Computed values

compound & symmetry & functional & remark & magnetic moment [μB per atom] \\
\hline
Hf$_{2}$FeAl$_{3}$ & P6$_{3}$/mmc, hexagonal & r2SCAN meta-GGA & - & 0.0 \\
MnCd & Pm$\bar{3}$m, cubic & r2SCAN meta-GGA & the magnetic order is undecided & 2.1 \\
Co18Ni8Sn & Im-3m & r2SCAN meta-GGA & - & 1.5 \\
Cu$_{2}$HgRuSe$_{4}$ & R$\bar{3}$m, rhombohedral & r2SCAN+rVV10 & the magnetic order is undecided & 0.0 \\
La2WO5 & Cm & r2SCAN meta-GGA & - & 0.0 \\
MgB$_{2}$O$_{4}$ & Pccn, orthorhombic & r2SCAN meta-GGA & - & 0.0 \\
LaBiO$_{2}$ & Cccm, orthorhombic & r2SCAN meta-GGA & - & 0.0 \\
CsAl(PO$_{4}$)F & P2$_{1}$3, cubic & HSEsol & - & 0.0 \\
CaNi$_{3}$Se$_{4}$ & C2/m, monoclinic & r2SCAN meta-GGA & - & 0.0 \\
AgTaS$_{3}$ & Cmcm, orthorhombic & r2SCAN meta-GGA & - & 0.0 \\
TiMoRe$_{2}$ & Fm$\bar{3}$m, cubic & r2SCAN meta-GGA & - & 0.0 \\
YAl$_{3}$N$_{4}$ & Pmn2$_{1}$, orthorhombic & r2SCAN meta-GGA & - & 0.0 \\